First-principles data

B5P3Sb2 (R3m, No. 160), +3% (0001) biaxial strain, out-of-plane dimension fixed; DFT-PBEsol; strain energy per atom 25.77 meV atom⁻¹; mean in-plane stress σ_∥ (positive = tensile) 9.203 GPa
AgF (P63/mmc), +2.4% biaxial strain in the (0001) plane, other dimensions held; LAK; strain energy per atom 5.429 meV atom⁻¹; mean in-plane stress σ_∥ (positive = tensile) 2.932 GPa
LaAuS2 (P21/m), +1.2% uniaxial strain along [100]; DFT-PBEsol; strain energy per atom 0.572 meV atom⁻¹; uniaxial stress (tension positive) 0.485 GPa
half-Heusler TiIrSb (F-43m), +2.4% uniaxial strain along [110], other dimensions held; AM05; strain energy per atom 8.656 meV atom⁻¹; uniaxial stress (tension positive) 6.099 GPa
W2GaC (R3m, No. 160), (0001) biaxial strain, ε = +2.4%; hybrid DFT (HSE06) (remark: doubtful); strain energy per atom 13.43 meV atom⁻¹
AuTlBr4 (C2/m, No. 12), (010) biaxial strain, ε = -1.5%; rVV10; strain energy per atom 1.562 meV atom⁻¹; mean in-plane stress σ_∥ (positive = tensile) -0.518 GPa
NaCl-type strontium oxide, (001) biaxial strain, ε = +1.6%; DFT (LDA); strain energy per atom 5.378 meV atom⁻¹; mean in-plane stress σ_∥ (positive = tensile) 3.394 GPa
MgAg2SiTe4 (I-42m, No. 121), (100) biaxial strain, ε = -1%; DFT-PBEsol; strain energy per atom 0.782 meV atom⁻¹; mean in-plane stress σ_∥ (positive = tensile) -0.413 GPa
MgAgAl4 (C2/m), +1.6% biaxial strain in the (001) plane; mBEEF (remark: doubtful); strain energy per atom 1.927 meV atom⁻¹
AgSc2AsSe2 (I-4m2), +2% uniaxial strain along [100]; MACE-MPA-0 (machine-learned potential); strain energy per atom 1.033 meV atom⁻¹; uniaxial stress (tension positive) 0.569 GPa
wurtzite ZnO (P63mc), -1% uniaxial strain along [11-20]; Tersoff (force field); strain energy per atom 0.606 meV atom⁻¹; uniaxial stress (tension positive) -1.741 GPa
B2 TiRu, uniaxial strain ε = -1.5% along [111]; SevenNet-l3i5 (machine-learned potential); strain energy per atom 1.703 meV atom⁻¹; uniaxial stress (tension positive) -2.488 GPa
AgAlSe2 (silver aluminium selenide) (P3m1, No. 156), -1.5% (0001) biaxial strain, out-of-plane dimension fixed; PET-OMat-S (machine-learned potential); strain energy per atom 4.286 meV atom⁻¹; mean in-plane stress σ_∥ (positive = tensile) -2.153 GPa
ScAlO3 (scandium aluminate) (P21/m, No. 11), (100) biaxial strain, ε = -1.5%; rigid-ion Morse (force field); strain energy per atom 4.295 meV atom⁻¹; mean in-plane stress σ_∥ (positive = tensile) -3.989 GPa
Hf4TiS6Se4 (P3m1), +1% uniaxial strain along [1-100], other dimensions held; r2SCAN+D3(BJ); strain energy per atom 0.990 meV atom⁻¹; uniaxial stress (tension positive) 1.375 GPa
In3GaPSb3 (Pm, No. 6), +4.5% shear, axes [001] and [010]; DFT (r2SCAN); strain energy per atom 5.415 meV atom⁻¹; τ_shear 1.252 GPa